Calculations on SiMe2(NMe2)2 adsorbed on bare Co(0001) (coverage 1.19 per nm², intact) with rev-vdW-DF2 yield a shortest bond from adsorbate N to surface Co of 2.29 Å.